DFT results

Hf4ZnO2S (P-6m2) by DFT (r2SCAN) -> formation energy -1.50 eV per atom
FrAlS2 (C2/c), on the lattice of FrGaS2 by DD-PBE0 -> computed bandgap energy 5.22 eV
Sr5MgS6 (C2/m) by DFT (r2SCAN) -> formation energy -2.30 eV per atom
CaZrIr2 (P4/mmm), -4.5% biaxial strain in the (001) plane by DFT (r2SCAN) (remark: without LO-TO splitting) -> maximum zone-center phonon frequency (no LO-TO splitting) 252 cm^-1